When a defect pair of a substitutional N impurity at the O site and a substitutional Ge impurity at the Zr site in monoclinic ZrO2 (charge 0, spin 1/2, on the O site with 3 Zr at a mean 2.09 Å, about C1 symmetry, nucleus: Zr with 6 O at 2.03 to 2.27 Å and 1 N at 2.28 Å, 2.28 Å from the atom with the most spin) is calculated with r2SCAN on HSE06 geometries (remark: this charge is never the stable one; the isotropic part lacks core polarization; in a test radical the isotropic part was over 25% off the all-electron value), the axial hyperfine parameter b of ⁹¹Zr (defined by A∥ = a + 2b) is 0.92 MHz. We ran r2SCAN+rVV10 on the band of the O-H stretch of hydrogen-bonded OH bonded to Si (the higher in wavenumber of 2 such; one mode per cell) at the reacting site after the step O-H* + HfCl4 → O-HfCl3* + HCl on α-quartz SiO2(10-10) (7.6 vicinal silanols nm⁻²) (1.3 nm² cell) (remark: such values missed their lab check in r2SCAN+rVV10; the product may have lower forms; rough for a hydrogen-bonded group) and found that its 0→1 transition wavenumber (Morse oscillator estimate) is 3322 1/cm. We ran DD-r2SCAN on a defect pair of a N-site vacancy and a substitutional As impurity at the N site in GaN (net spin 1 μB at charge +2 and 0 μB at charge +1) (remark: one charge is never the lowest (negative U); such values missed their lab check) and found that its ΔE_rel at q = +2, initial geometry q = +1 is 0.65 eV, its Huang–Rhys factor on the q = +2 potential energy surface, starting from the q = +1 structure is 26, its effective mode energy in charge state +2, one-dimensional +2/+1 configuration coordinate is 21 meV, its ΔE_rel at q = +1, initial geometry q = +2 is 0.83 eV, its Huang–Rhys factor on the q = +1 potential energy surface, starting from the q = +2 structure is 29 and its effective mode energy in charge state +1, one-dimensional +2/+1 configuration coordinate is 25 meV. We ran DD-RSH-CAM + a hydrogenic model with r2SCAN's band mass on a substitutional N impurity at the Se site in rock-salt PbSe (remark: spin-orbit coupling matters here, and is left out; this method missed its lab check) and found that its E(0/-) - E_VBM is 0.00 eV and its E_CBM - E(0/-) is 0.54 eV. We ran PBEsol on polar orthorhombic Hf0.5Zr0.5O2 (space group Pca2₁) ((101) film at +1% biaxial strain, one quasi-random Hf16Zr16O64 cell, uniform polarization reversal with the polar and spacer layers swapping roles) (remark: the same calculation in r2SCAN+rVV10 missed its lab check; another path to the same state is lower; real films switch at far lower fields) and found that its theoretical intrinsic coercivity from the steepest slope of the polarization-reversal path, forward is 16.4 MV/cm and its intrinsic coercive field from the maximum slope of the switching path, backward is 15.9 MV/cm. We ran RPBE ΔSCF on r2SCAN+rVV10 geometries on a Cl atom (bonded to 3 Ir of the surface) of reacted SOCl2 (split into ClOS (on Ir and O) and Cl (on Ir)) on p(2×2)-O/Ir(111) (0.25 ML, fcc hollow) (coverage 0.98 per nm²) (remark: not checked against measurements; other products may be lower) and found that its Cl 2p3/2 BE shift (after adding the work function of the surface without adsorbates, reference: Cl attached to S in SOCl2 vapor) is -2.36 eV. We ran r2SCAN+rVV10 on polar Pca2₁ Hf0.5Zr0.5O2 containing Sc on 12.5% of cation sites together with compensating O-site vacancies on 3.12% of O sites ((111) film at 0% biaxial strain, one quasi-random Hf14Zr14Sc4O62 cell, uniform polarization reversal with oxygen crossing the cation planes, through Pbcm) and found that its volume per cation site (TS) is 33.06 Å³ and its calculated bandgap energy (at the transition state) is 3.67 eV. When an ordered monolayer of the silanetriol C6H7F9O3Si (O-H* + R-Si(OH)3 → O-Si(OH)2R* + H2O, R = 1H,1H,2H,2H-perfluorohexyl) on 4H-SiC(0001), with one OH on each top Si atom is calculated with r2SCAN+rVV10 on rev-vdW-DF2 geometries (remark: not checked against measurements; on the hexagonally stacked one of this polytype's two terraces; the silanes aren't cross-linked; a small difference, which magnifies errors), the incremental reaction energy per added molecule (2.44 → 3.05 nm⁻², negative if exothermic) is -1.1 eV and the incremental reaction energy per added molecule (3.05 → 3.49 nm⁻², negative if exothermic) is -0.9 eV. We ran HSE06 on a defect pair of a substitutional Y impurity at the Al site and a substitutional B impurity at the Al site in AlN (charge +1, spin 1/2, about Cs symmetry, nucleus: Al with 4 N at 1.87 to 1.94 Å, 1.94 Å from the atom with the most spin) (remark: the isotropic part lacks core polarization) and found that its aluminum-27 A-tensor principal value closest to zero is -21.1 MHz, its ²⁷Al principal hyperfine constant Aii (middle in magnitude) is -23.5 MHz and its aluminum-27 A-tensor principal value with the largest magnitude is -24.1 MHz. When the gas-phase dissociation RhCp(N2) → RhCp + N2 is calculated with CCSD(T)//ωB97X-D3(BJ) (remark: not checked against measurements; some of this molecule's thresholds have a large triples correction; a ground state's spin is unsure), the BDE at 0 K is 0.86 eV. We ran rev-vdW-DF2 on r2SCAN+rVV10 geometries on the reaction Si-O + HF → Si-F + H-O of one molecule with one Si-O bond in amorphous Y2Si2O7 network (at one 1.64 Å bond picked as typical, with the attacked Si bonded to 4 O, and the leaving O to 2 Si at an angle of 134° to the bond) (remark: not checked against measurements; a learned potential made the glass; other bonds change too; the search is unsure in glasses with a metal) and found that its relative energy ΔE of the reactant complex (free gas + empty glass = 0) is 0.98 eV. We ran PBEsol on the band of the P-H stretch of PH2 bonded to Si (2 modes per cell) at the reacting site after the step PH3(g) → PH2* + H* (at the two atoms of one dimer (bare Si and bare Ge)) on clean 2×1-reconstructed Si(001) surface (2.4 nm² cell) (remark: not checked against measurements; the product may have lower forms) and found that its infrared band strength per cell for out-of-plane polarisation is 2.8 km/mol. We ran HSE06 (relaxed in HSE06) on an interstitial N2 molecule in amorphous In-Ga-Zn oxide (In:Ga:Zn = 3:1:2) (mean over sites beside voids) (remark: a learned potential made the glass; not checked against measurements; a lower hop is often missed; one hop doesn't show how mobile it is) and found that its lowest single-jump migration energy Em of N2 (charge 0) is 1.67 eV. When the gas-phase ion-pair formation e⁻ + BH(tBu)2 → B(tBu)2⁺ + H⁻ + e⁻ is calculated with CCSD(T)//ωB97X-D3(BJ) (remark: not checked against measurements), the 0 K thermochemical limit for the reaction is 9.22 eV. We ran HISS on an N-vacancy–2F complex near the interface of a Si2N2O overlayer on Si(001) (0.2 Å into the Si from interface 1) (remark: one site in one model; the defect moves or rebonds away from this site; not checked against measurements) and found that its energy of passivation with F2 molecules as the source or sink of atoms (EF midway between the Si VBM and CBM, negative if exothermic) is -9.70 eV and its passivation reaction energy (negative if exothermic) from 2 HF, releasing H2 (Fermi level at mid-gap of Si) is -3.62 eV. When the gas-phase oxidative addition Ir(Me-amd)(CO) + CH3OH → IrH(Me-amd)(CH3O)(CO) (Me-amd: N,N'-dimethylacetamidinate) is calculated with ωB97X-D3(BJ), the charge on the iridium centre in the product by Hirshfeld partitioning is 0.27 e. When the etch step HF(g) → F (on 3 Zn) + H (on 1 O), with the surface's O-Zn parted (HF splitting its H-F bond, starting over Zn and O) on fluorinated ZnO(10-10) (wurtzite) with an F coverage of 11.9 nm⁻² (1.34 nm² cell) is calculated with RPBE//r2SCAN+rVV10 (remark: not checked against measurements; the surface is metastable, as it has a lower form), the adsorption energy E_ads before reaction (negative = exothermic) is 0.06 eV and the E(product) − E(separated reactants) is -0.12 eV. We ran PBEsol on an ordered alloy with Os on 1 of 16 Mo sites in Mo [Im-3m] (neutral Mo15Os cell of symmetry Pm-3m, in tension along [100], other stresses relaxed) (remark: not checked against measurements; earlier instabilities weren't tested) and found that its ideal tensile strength σ_ideal at the first Cauchy stress maximum is 26.3 GPa, its engineering tensile strain at peak stress is 11.2 % and its change in ideal tensile strength relative to the pure host is -12.6 %. When polar orthorhombic (Pca21) HfO2 with Al on 3.12% of the cation sites and H on 1.56% of the anion sites (stress-free, one quasi-random Hf31AlO63H cell, single domain, axis 1 the long one and 3 along the polarization as counted from fluorite) is calculated with HSE06 (remark: not checked against measurements), the stiffness tensor element c11 is 358 GPa, the stiffness tensor element c22 is 410 GPa, the stiffness tensor element c33 is 404 GPa, the stiffness tensor element c23 is 130 GPa, the stiffness tensor element c13 is 101 GPa and the stiffness tensor element c12 is 135 GPa. We ran ωB97M-V/SMD//B3LYP-D4 on the second intermediate in the aqueous cleavage of the Si-O bond of Si(OSi(OH)3)2F-OSi(OH)3 (a cluster model of SiO2) by OH⁻ (3 further explicit waters, etchant at 1 mol/L, associative path; at this point: adduct) and found that its Si–O(leaving group) Wiberg bond index is 0.55, its central Si atomic charge (IAO) is 1.92 e and its partial charge on the leaving oxygen from intrinsic atomic orbital analysis is -1.03 e. We ran harmonic transition-state theory on rev-vdW-DF2 on scission of surface-bound CH3CH into surface-bound CH3 and CH on the Co/Si termination of CoSi2(110) (remark: this method missed its lab check on barriers) and found that its log10(kf/s⁻¹) at 200 °C is -8.0, its log10(kf/s⁻¹) at 300 °C is -4.3, its log10(kf/s⁻¹) at 400 °C is -1.7 and its log10 of the reverse rate coefficient in s⁻¹ per surface site at 300 °C, for unit coverages of the reacting species is -2.7. When Pt diffusing interstitially in IrO2 [P4_2/mnm] is calculated with optB86b-vdW on r2SCAN geometries (remark: not checked against measurements; a structure wasn't relaxed in its final electronic state), the activation energy for migration in the [001] direction is 0.37 eV, the migration barrier in all three dimensions is 2.00 eV and the solution energy at the highest saddle point, relative to bulk Pt is 6.55 eV. When a C atom (in C8H23N2Si; bonded to 3 H and C; 3.9 Å above the adsorbate-free surface's top heavy atom; one of 2 alike) of reacted SiH2(NEt2)2 (turned into C8H23N2Si (with H from the slab, on Ru)) on H/Ru(0001) (1 ML, fcc hollow) (coverage 0.63 per nm²) is calculated with RPBE ΔSCF on r2SCAN+rVV10 geometries (remark: its lab check passed, but had no case like this; other products may be lower; the hole is probably overscreened in this small cell), the C 1s core-level binding energy relative to EF (calibrated against one experimental peak) is 284.94 eV. When a Ge dangling bond (backed by two Ge and one Si) near the interface of SiO2 on relaxed Si0.25Ge0.75(001) (0.5 Å into the Si0.25Ge0.75 from interface 2, total charge 0, reaction: Ge• + HCl → Ge-Cl + H) is calculated with r2SCAN+rVV10 (remark: one path at one site in one model; the released atom ends up bonded, not free; the reactants have a lower arrangement; not checked against measurements), the reaction energy is -0.83 eV. When an N atom (bonded to 6 Ti at 2.06 to 2.16 Å; 3.0 Å from the defect's centre; 1.1 Å into the electrode from the electrode's outer plane that the polarization points towards) at Cl on O's site (1.5 Å into the orthorhombic Hf0.5Zr0.5O2 from the electrode's outer plane that the polarization points towards) in a stack of orthorhombic Hf0.5Zr0.5O2 sandwiched between two TiN(111) electrodes with 5.6 extra O/nm² is calculated with PBEsol ΔSCF on r2SCAN geometries (remark: atoms' shifts narrowly missed their lab check; one small model of the interface; the oxide has a head-to-head domain wall), the Fermi-level-referenced N 1s binding energy (calibrated with one measured line) is 397.80 eV, the N 1s XPS peak shift on the binding-energy scale, measured from the mean position inside the defect-free electrode is 0.56 eV, the initial-state component of the N 1s binding-energy shift, referenced to the average peak position inside the electrode in the defect-free structure is 0.43 eV and the final-state (FS) part of the nitrogen 1s photoemission shift from the average line inside the electrode before the defect is introduced is 0.13 eV. When adsorbed RhCp on the Rh(100) surface (1.82 nm² cell) is calculated with r2SCAN+rVV10//rev-vdW-DF2 (remark: not checked against measurements; at best metastable in rev-vdW-DF2; lies above a mixture of thinner and denser layers in rev-vdW-DF2), the ΔEf per adsorbate at 5.0 nm^-2 vs. Rh(s), CH4(g), H2(g), mean is 5.81 eV. We ran LAK with a full core hole on r2SCAN geometries on an O atom (neighbours Ga at 1.80 Å (which has 4 O), In at 2.05 Å (6 O), In at 2.11 Å (6 O)) in amorphous InGaO_x (In/Ga = 2/1) (defect-free, quenched sample 1, rearranged to a lower form, 1 eV broadening, energy scale calibrated to ZnO's measured peak) (remark: such values missed their lab check; a learned potential made the glass) and found that its photon energy at which the O K-edge absorption cross section first reaches 0.25 Mb is 531.77 eV, its O K-edge XAS centroid (528–548 eV) is 538.77 eV, its O K-edge XANES peak energy (peak 1 of 2) is 534.2 eV and its O K-edge XAS peak position (peak 2 of 2) is 539.8 eV. When Ca-doped layered hexagonal ZnO (8.33% of cation sites, layers held flat) (clamped to the wurtzite phase's (0001) plane at 0% biaxial strain, one quasi-random Zn44Ca4O48 cell) is calculated with HSE06 on r2SCAN+rVV10 geometries (remark: not checked against measurements), the energy of the highest occupied state measured from the wurtzite film's, with the anions as the common reference is 0.14 eV and the energy of the lowest unoccupied state measured from the wurtzite film's, with the anions as the common reference is 0.45 eV. We ran HSE06 on a substitutional Sr impurity at the Hf site in ferroelectric orthorhombic HfO2 (charge -1, spin 1/2, about C1 symmetry, nucleus: Sr with 8 O at 2.32 to 3.04 Å, part of the defect, 2.33 Å from the atom with the most spin) (remark: this charge is never the stable one; the electron may be partly the host's own) and found that its f-electron spin density integrated over the atomic PAW sphere is 0.003 electrons. We ran G0W0@ωB97X-D3(BJ)//ωB97X-D3(BJ) on gaseous AlMe2(OEt) (name: ethoxodimethylaluminium) (remark: not checked against measurements) and found that its ionization energy of occupied level 14, counted from the highest, degenerate levels grouped is 30.2 eV. We ran binary-encounter-Bethe (BEB) theory on G0W0 levels//ωB97X-D3(BJ) on gaseous SiH2(SMe2) (name: (dimethyl sulfide)dihydridosilicon) (remark: this method missed its lab check) and found that its maximum total electron-impact ionization cross section is 15.4 Å². When Si–N bond scission by aqueous HF/HCl in the SiN_x model cluster Si(NH2)2(OH)-NH2 (3 further explicit waters, etchant at 1 mol/L, its parts already together, associative path) is calculated with LC-ωPBE-D3(BJ)/SMD//B3LYP-D4 (remark: this method missed its lab check; the change with temperature is unreliable; ωB97M-V's Si-N barriers are far below those from measured etch rates), the log₁₀(k_TST/s⁻¹) per bond (80 °C, [preassociated etchant] = 1 M) is 6.2.